Simulation summary

TiC gate on 1.8 nm HfO2 with a 0.7 nm SiO2 interfacial layer, 3 N in the oxygen plane and 4 Hf in the plane of contact by PBEsol interface lineup with HSE06 oxide band edges -> effective workfunction 3.84 eV
ZrN/HfO2/SiO2 heterostructure (t_HfO2 = 1.8 nm, t_SiO2 = 0.7 nm) whose cap plane contains 1 Zr, oxygen plane 3 N, contact plane 2 Hf plus 2 Sc, and second plane 2 C by PBEsol interface lineup with HSE06 oxide band edges -> effective workfunction 3.97 eV